C4H10CuIN2 (C2/m) was studied in r2SCAN+rVV10, where its density of states effective mass of holes equals 5.1 mₑ, its effective density of states at the valence band edge at 300 K equals 2.9e+20 cm^-3 and its energy separation ΔE to the next valence band equals 0.37 eV.
CdAg2P2S6 (C2/c) was studied in r2SCAN+rVV10, where its density of states effective mass of holes equals 2.3 mₑ, its effective density of states at the valence band edge at 300 K equals 8.7e+19 cm^-3 and its energy separation ΔE to the next valence band equals 0.00 eV.
RuOF2 (Immm) was studied in r2SCAN+rVV10, where its density of states effective mass of holes equals 4.8 mₑ, its effective density of states at the valence band edge at 300 K equals 2.6e+20 cm^-3 and its ΔE to next VB (same spin) equals 0.04 eV.
C2H9Ag2N2S3Sb (Pc) was studied in r2SCAN+rVV10, where its density of states effective mass of holes equals 9.0 mₑ, its effective density of states at the valence band edge at 300 K equals 6.8e+20 cm^-3 and its energy separation ΔE to the next valence band equals 0.00 eV.
Within r2SCAN+rVV10, TiGeTe4 (Cmc2_1) is found to have a density of states effective mass of holes of 0.67 mₑ, an effective density of states at the valence band edge at 300 K of 1.4e+19 cm^-3 and an energy separation ΔE to the next valence band of 0.08 eV.
Within r2SCAN+rVV10, Sn2ThF8 (C2/m) is found to have a density of states effective mass of holes of 6.8 mₑ, an effective density of states at the valence band edge at 300 K of 4.4e+20 cm^-3 and an energy separation ΔE to the next valence band of 0.01 eV.
ordered Hg0.5Cd0.5Cl2 (C2/m) was studied in r2SCAN+rVV10, where its density of states effective mass of holes equals 4.2 mₑ, its effective density of states at the valence band edge at 300 K equals 2.2e+20 cm^-3 and its energy separation ΔE to the next valence band equals 0.01 eV.
Within r2SCAN+rVV10, AgAsS2 (P2_1/c) is found to have a density of states effective mass of holes of 1.2 mₑ, an effective density of states at the valence band edge at 300 K of 3.2e+19 cm^-3 and an energy separation ΔE to the next valence band of 0.45 eV.
Within r2SCAN+rVV10, CdSbAt (P2_1/m) is found to have a density of states effective mass of holes of 1.2 mₑ, an effective density of states at the valence band edge at 300 K of 3.3e+19 cm^-3 and an energy separation ΔE to the next valence band of 0.70 eV.
Te2SO7 (Pmn2_1) was studied in r2SCAN+rVV10, where its density of states effective mass of holes equals 2.7 mₑ, its effective density of states at the valence band edge at 300 K equals 1.1e+20 cm^-3 and its energy separation ΔE to the next valence band equals 0.14 eV.
KCd3Cl7·4H2O (P2_1/m) was studied in r2SCAN+rVV10, where its density of states effective mass of holes equals 5.4 mₑ, its effective density of states at the valence band edge at 300 K equals 3.2e+20 cm^-3 and its energy separation ΔE to the next valence band equals 0.00 eV.
α-MoCl2 was studied in r2SCAN+U+rVV10, where its density of states effective mass of holes equals 11 mₑ, its effective density of states at the valence band edge at 300 K equals 9.3e+20 cm^-3 and its energy separation ΔE to the next valence band equals 0.00 eV.
RhI3 (C2/m) was studied in r2SCAN+rVV10, where its density of states effective mass of holes equals 4.4 mₑ, its effective density of states at the valence band edge at 300 K equals 2.3e+20 cm^-3 and its energy separation ΔE to the next valence band equals 0.00 eV.
C10H8Dy2N4O14S (C2/c) was studied in r2SCAN+rVV10, where its density of states effective mass of holes equals 3.8 mₑ, its effective density of states at the valence band edge at 300 K equals 1.9e+20 cm^-3 and its energy separation ΔE to the next valence band equals 0.00 eV.
Within r²SCAN, I2O5 (P21/c) is found to have a density of states effective mass of holes of 8.1 mₑ, an effective density of states at the valence band edge at 300 K of 5.8e+20 cm^-3 and an energy separation ΔE to the next valence band of 0.00 eV.
Within r2SCAN+rVV10, NpS2I2 (C2/m) is found to have a density of states effective mass of holes of 3.8 mₑ, an effective density of states at the valence band edge at 300 K of 1.9e+20 cm^-3 and a ΔE to next VB (same spin) of 0.07 eV.
PaICl (C2/m) was studied in r2SCAN+rVV10, where its density of states effective mass of holes equals 5.9 mₑ, its effective density of states at the valence band edge at 300 K equals 3.6e+20 cm^-3 and its ΔE to next VB (same spin) equals 0.00 eV.
Within r2SCAN+rVV10, CrTe3 (P2_1/c) is found to have a density of states effective mass of holes of 1.5 mₑ, an effective density of states at the valence band edge at 300 K of 4.5e+19 cm^-3 and a ΔE to next VB (same spin) of 0.00 eV.
ZrSnS4 (C2/m) was studied in r2SCAN+rVV10, where its density of states effective mass of holes equals 2.5 mₑ, its effective density of states at the valence band edge at 300 K equals 9.9e+19 cm^-3 and its energy separation ΔE to the next valence band equals 0.12 eV.
(NH4)2Mg3(SO4)3(OH)2·2H2O (Cmc2_1) was studied in r2SCAN+rVV10, where its density of states effective mass of holes equals 9.0 mₑ, its effective density of states at the valence band edge at 300 K equals 6.7e+20 cm^-3 and its energy separation ΔE to the next valence band equals 0.00 eV.
Within r2SCAN+rVV10, C16H10O10Zn2 (P-1) is found to have a density of states effective mass of holes of 5.2 mₑ, an effective density of states at the valence band edge at 300 K of 3e+20 cm^-3 and an energy separation ΔE to the next valence band of 0.46 eV.
Within r2SCAN+rVV10, C3H6Br2Cu2N6 (P21/m) is found to have a density of states effective mass of holes of 7.7 mₑ, an effective density of states at the valence band edge at 300 K of 5.4e+20 cm^-3 and an energy separation ΔE to the next valence band of 0.00 eV.
GePO3F (P2_1/c) was studied in r2SCAN+rVV10, where its density of states effective mass of holes equals 2.7 mₑ, its effective density of states at the valence band edge at 300 K equals 1.1e+20 cm^-3 and its energy separation ΔE to the next valence band equals 0.07 eV.
Au2MgF8 (C2/m) was studied in r2SCAN+rVV10, where its density of states effective mass of holes equals 13 mₑ, its effective density of states at the valence band edge at 300 K equals 1.2e+21 cm^-3 and its energy separation ΔE to the next valence band equals 0.06 eV.